Calculated properties

Compound & Space group & Case & Theory & Remark & Result \\
\hline
chalcopyrite-type BeSiP2 & - & bands: hse06, direction: fastest, kelvin: 600, field: 100, length: 50 & ensemble Monte Carlo (on r2SCAN's valleys corrected by HSE06) & - & electron peak velocity v_peak at 600 K 0.96 10⁷ cm/s; field strength at which the electron drift velocity rises to 90% of its maximum (T = 600 K) 93 kV/cm; electron drift velocity reduction from E_peak to 2E_peak (T = 600 K) 8 %; 600 K electron drift velocity under an applied field of 100 kV/cm 0.89 10⁷ cm/s; electron ⟨E⟩ at 100 kV/cm, 600 K 0.158 eV; average electron velocity over the first 50 nm at 100 kV/cm and 600 K 0.90 10⁷ cm/s \\
Zn3(PO4)2 & C2 & bands: hse06, direction: fastest, kelvin: 600, field: 100, length: 50, deformation: 1.33 & ensemble Monte Carlo (on r2SCAN's valleys corrected by HSE06, with an input set by hand) & with an input chosen by hand & electron peak velocity v_peak at 600 K 1.44 10⁷ cm/s; field strength at which the electron drift velocity rises to 90% of its maximum (T = 600 K) 850 kV/cm; 600 K electron drift velocity under an applied field of 100 kV/cm 0.19 10⁷ cm/s; electron ⟨E⟩ at 100 kV/cm, 600 K 0.083 eV; average electron velocity over the first 50 nm at 100 kV/cm and 600 K 0.18 10⁷ cm/s; MC-simulated electron mobility μ_n along the applied field at T = 600 K 19 cm2/V·s \\
rocksalt MgS & Fm-3m & bands: hse06, direction: fastest, kelvin: 600, field: 100, length: 50, alpha: 0 & ensemble Monte Carlo (on r2SCAN's valleys corrected by HSE06, with an input set by hand) & with an input chosen by hand & electron peak velocity v_peak at 600 K 1.47 10⁷ cm/s; field strength at which the electron drift velocity rises to 90% of its maximum (T = 600 K) 250 kV/cm; 600 K electron drift velocity under an applied field of 100 kV/cm 0.48 10⁷ cm/s; electron ⟨E⟩ at 100 kV/cm, 600 K 0.090 eV; average electron velocity over the first 50 nm at 100 kV/cm and 600 K 0.45 10⁷ cm/s; MC-simulated electron mobility μ_n along the applied field at T = 600 K 50 cm2/V·s \\
chalcopyrite MgSiN2 & I-42d & bands: hse06, direction: fastest, kelvin: 600, field: 100, length: 50 & ensemble Monte Carlo (on r2SCAN's valleys corrected by HSE06) & - & electron peak velocity v_peak at 600 K 2.10 10⁷ cm/s; field strength at which the electron drift velocity rises to 90% of its maximum (T = 600 K) 440 kV/cm; electron drift velocity reduction from E_peak to 2E_peak (T = 600 K) 19 %; 600 K electron drift velocity under an applied field of 100 kV/cm 0.71 10⁷ cm/s; electron ⟨E⟩ at 100 kV/cm, 600 K 0.088 eV; average electron velocity over the first 50 nm at 100 kV/cm and 600 K 0.67 10⁷ cm/s \\
CdSiP2 & I-42d & bands: hse06, direction: fastest, kelvin: 600, field: 100, length: 50 & ensemble Monte Carlo (on r2SCAN's valleys corrected by HSE06) & - & electron peak velocity v_peak at 600 K 0.75 10⁷ cm/s; field strength at which the electron drift velocity rises to 90% of its maximum (T = 600 K) 43 kV/cm; electron drift velocity reduction from E_peak to 2E_peak (T = 600 K) 11 %; 600 K electron drift velocity under an applied field of 100 kV/cm 0.72 10⁷ cm/s; electron ⟨E⟩ at 100 kV/cm, 600 K 0.330 eV; average electron velocity over the first 50 nm at 100 kV/cm and 600 K 1.03 10⁷ cm/s \\
Zn2P2O7 & P-1 & bands: hse06, direction: fastest, kelvin: 600, field: 100, length: 50 & ensemble Monte Carlo (on r2SCAN's valleys corrected by HSE06) & with imaginary phonons left out & electron peak velocity v_peak at 600 K 1.79 10⁷ cm/s; field strength at which the electron drift velocity rises to 90% of its maximum (T = 600 K) 860 kV/cm; electric field at peak electron drift velocity at 600 K 1100 kV/cm; electron drift velocity reduction from E_peak to 2E_peak (T = 600 K) 29 %; 600 K electron drift velocity under an applied field of 100 kV/cm 0.22 10⁷ cm/s; electron ⟨E⟩ at 100 kV/cm, 600 K 0.082 eV \\
chalcopyrite CdGeP2 & I-42d & bands: hse06, direction: fastest, kelvin: 600, field: 100, length: 50 & ensemble Monte Carlo (on r2SCAN's valleys corrected by HSE06) & - & electron peak velocity v_peak at 600 K 0.73 10⁷ cm/s; field strength at which the electron drift velocity rises to 90% of its maximum (T = 600 K) 6.8 kV/cm; electric field at peak electron drift velocity at 600 K 10 kV/cm; electron drift velocity reduction from E_peak to 2E_peak (T = 600 K) 23 %; 600 K electron drift velocity under an applied field of 100 kV/cm 0.38 10⁷ cm/s; electron ⟨E⟩ at 100 kV/cm, 600 K 0.420 eV \\
beta-Si3N4 & - & bands: hse06, direction: fastest, kelvin: 600, field: 100, length: 50 & ensemble Monte Carlo (on r2SCAN's valleys corrected by HSE06) & - & electron peak velocity v_peak at 600 K 1.56 10⁷ cm/s; field strength at which the electron drift velocity rises to 90% of its maximum (T = 600 K) 300 kV/cm; electron drift velocity reduction from E_peak to 2E_peak (T = 600 K) 8 %; 600 K electron drift velocity under an applied field of 100 kV/cm 0.72 10⁷ cm/s; electron ⟨E⟩ at 100 kV/cm, 600 K 0.102 eV; average electron velocity over the first 50 nm at 100 kV/cm and 600 K 0.69 10⁷ cm/s \\